HSE06-D3//r2SCAN+rVV10 predicts that TiCl₄ on the bare AlN(10-10) surface (coverage 1.08 per nm², intact) (remark: not checked against measurements; partly dissociated, with a bond stretched by over 18%) has an adsorption energy (negative if bound) of -5.22 eV.
r2SCAN+rVV10 gives Ge(100)-(2×1) with one H on each dimer atom and adsorbed CO (coverage 0.78 per nm², intact) (remark: not checked against measurements) an adsorption energy (negative if bound) of -0.17 eV.
r2SCAN+rVV10 gives BiCl3 adsorbed on α-cristobalite SiO2(101) with 4.9 single silanols per nm² (coverage 0.61 per nm², intact) (remark: this method missed its lab check) an adsorption energy (negative if bound) of -0.99 eV.
ωB97M-V//r2SCAN+rVV10 predicts that Ru(EtCp)2 adsorbed on bare InP(110) (coverage 0.68 per nm², intact) (remark: the same calculation in r2SCAN+rVV10 missed its lab check) has an adsorption energy (negative if bound) of -1.14 eV.
RPBE-D3//r2SCAN+rVV10 gives SnF₄ adsorbate on a hydroxylated α-Al₂O₃(0001) surface with a bridging OH coverage of 15.3 per nm² (coverage 0.73 per nm², intact) (remark: not checked against measurements; at best metastable, as a reacted form is lower in r2SCAN+rVV10; a bond of the surface opens) an adsorption energy (negative if bound) of -1.67 eV.
vdW-DF2 predicts that ZrCl₄ on clean β-Mo₂N(001) (coverage 0.69 per nm², intact) (remark: the same calculation in r2SCAN+rVV10 missed its lab check; the surface is metastable, as it has a lower form) has an adsorption energy (negative if bound) of -2.80 eV.
rev-vdW-DF2 gives molecularly adsorbed H(acac) on Ru(10-11) (Hacac: acetylacetone (enol)) (remark: this method missed its lab check) an adsorption energy (negative if bound) of -2.14 eV and a formation energy (against CH4(g), H2O(g) and H2(g)) of 3.16 eV.
r2SCAN+rVV10 gives NH3 adsorbed on bare zinc-blende ZnS(110) (coverage 0.82 per nm², intact) (remark: this method missed its lab check) an adsorption energy (negative if bound) of -1.30 eV.
optB88-vdW//rev-vdW-DF2 predicts that SiClF3 adsorbed on Si-terminated Mo5Si3(110) (remark: the same calculation in rev-vdW-DF2 missed its lab check) has an adsorption energy (negative if bound) of -0.36 eV and a formation energy (against HF(g), SiH4(g), HCl(g) and H2(g)) of -5.18 eV.
RPBE-D3//r2SCAN+rVV10 gives SiMe3(OMe) adsorbed on 4H-SiC(0001), with one OH on each top Si atom (coverage 1.02 per nm², intact) (remark: not checked against measurements; an idealized termination) an adsorption energy (negative if bound) of -0.47 eV.
r2SCAN+rVV10//rev-vdW-DF2 gives (CH₃)₃CNH₂ on Si-terminated hexagonal MoSi₂(10-11) (remark: the same calculation in rev-vdW-DF2 missed its lab check) an adsorption energy (negative if bound) of -1.37 eV and a formation energy (against CH4(g), NH3(g) and H2(g)) of 1.56 eV.
rev-vdW-DF2//r2SCAN+rVV10 gives NH2 adsorbed on amorphous Si2N2O with 1.7 NH2, 3.4 OH and 3.4 NH per nm² (coverage 0.85 per nm², intact) (remark: not checked against measurements; one small patch, and a learned potential made the glass; the surface is metastable, as it has a lower form; a bond of the surface opens) an adsorption energy (negative if bound) of -1.47 eV.
r2SCAN+rVV10 gives PH₃ adsorbed on W(110)-(2×1)-O with 0.5 ML O in threefold hollows (coverage 0.88 per nm², intact) (remark: not checked against measurements; at best metastable, as a reacted form is lower in r2SCAN+rVV10) an adsorption energy (negative if bound) of -1.22 eV.
r2SCAN+rVV10 predicts that GeH₄ on amorphous HfO₂ with 6.7 OH/nm² (coverage 0.84 per nm², intact) (remark: not checked against measurements; one small patch, and a learned potential made the glass) has an adsorption energy (negative if bound) of -0.41 eV.
RPA+rSE@PBEsol//r2SCAN+rVV10 predicts that HfCl4 adsorbed on bare Si0.5Ge0.5(100), with buckled dimers (p(2×2)) (coverage 0.82 per nm², intact) (remark: not checked against measurements; one random arrangement of the alloy) has an adsorption energy (negative if bound) of -1.64 eV.
r2SCAN+rVV10 gives HfCp(NMe2)3 adsorbed on Co(0001), with a full layer of H in fcc hollows (coverage 1.19 per nm², intact) (remark: not checked against measurements) an adsorption energy (negative if bound) of -1.00 eV.
RPBE-D3//r2SCAN+rVV10 predicts that SiMe4 adsorbed on bare Cu2O(111) (coverage 0.81 per nm², intact) (remark: not checked against measurements) has an adsorption energy (negative if bound) of -0.91 eV.
optB88-vdW//rev-vdW-DF2 gives adsorbed SiH₃F on Co/Si-terminated CoSi(100) (remark: the same calculation in rev-vdW-DF2 missed its lab check; some starts fell apart, so it may be short-lived) an adsorption energy (negative if bound) of -1.10 eV and a formation energy (against HF(g), SiH4(g) and H2(g)) of -2.26 eV.
rev-vdW-DF2//r2SCAN+rVV10 gives the O₂/anatase TiO₂(101) adsorption system with a bare substrate (coverage 0.86 per nm², intact) (remark: not checked against measurements) an adsorption energy (negative if bound) of -0.17 eV.
r2SCAN+rVV10 predicts that EtI adsorbed on hydroxylated monoclinic ZrO2(-111), with 4.5 bridging OH per nm² (coverage 0.75 per nm², intact) (remark: not checked against measurements) has an adsorption energy (negative if bound) of -0.75 eV.
RPA+rSE@PBEsol//r2SCAN+rVV10 gives TiCl₄ on the bare MgO(100) surface (coverage 0.71 per nm², intact) (remark: not checked against measurements; a bond of the surface opens) an adsorption energy (negative if bound) of -2.26 eV.
ωB97M-V//r2SCAN+rVV10 predicts that hexafluoroacetylacetone (enol) adsorbed on β-Si3N4(0001) with 6.0 F and 6.0 NH per nm² (coverage 0.67 per nm², intact) (remark: not checked against measurements) has an adsorption energy (negative if bound) of -0.63 eV.
rev-vdW-DF2 predicts that adsorbed ethanol on the bare (111) surface of copper (coverage 1.14 per nm², intact) (remark: the same calculation in r2SCAN+rVV10 missed its lab check) has an adsorption energy (negative if bound) of -0.48 eV.
r2SCAN+rVV10//rev-vdW-DF2 gives SiF₃CH₃* on Si-terminated t-WSi₂(112) (remark: the same calculation in rev-vdW-DF2 missed its lab check) an adsorption energy (negative if bound) of -0.34 eV and a formation energy (against CH4(g), SiH4(g), HF(g) and H2(g)) of -4.45 eV.